Within B3LYP-D4/C-PCM, the first transition state in the aqueous cleavage of the Si-B bond of SiH2(OH)-BH3⁻ (a cluster model of boron-doped silicon) by acid hydrolysis with H3O⁺ (3 further explicit waters, etchant at 1 mol/L, direct path with no adduct; at this point: H transfer) is found to have a length of the Si–B bond to the leaving group of 2.001 Å and an unsigned wavenumber of the imaginary mode of 320 1/cm.
Within B3LYP-D4/C-PCM, the second transition state in the aqueous cleavage of the Si-B bond of SiH2(OH)-BH3⁻ (a cluster model of boron-doped silicon) by water (helped by H3PO4) (3 further explicit waters, etchant at 1 mol/L, direct path with no adduct; at this point: Si-O forms and Si-B breaks) is found to have a length of the Si–B bond to the leaving group of 2.399 Å, an unsigned wavenumber of the imaginary mode of 72 1/cm, a length of the partially formed Si-O bond of 2.616 Å and an angle between the forming bond and the leaving-group bond of 152 deg.